DFT results

pentatitanium trisilicide (Ti5Si3) [P63/mcm], magnesium interstitial defect
functional: r²SCAN
atomic magnetic moment of magnesium: 0 Bohr magnetons
trace of the relaxation volume tensor: 17.5 Å^3
shortest Mg-Ti interatomic distance: 2.55 Å
shortest Mg-Si interatomic distance: 3.13 Å

Ni2Al3 [P-3m1], vacancy-mediated migration of magnesium, starting from Mg on Ni's site and a vacancy of Ni, whose lowest pair has Mg moved to Al's site
functional: r²SCAN
m_Mg, lowest-energy state: 0 Bohr magnetons
relaxation volume Ω_rel of the lowest-energy state: 9.5 Å^3
nearest magnesium-aluminum separation in the lowest-energy state: 2.66 Å
nearest magnesium-nickel separation in the lowest-energy state: 2.68 Å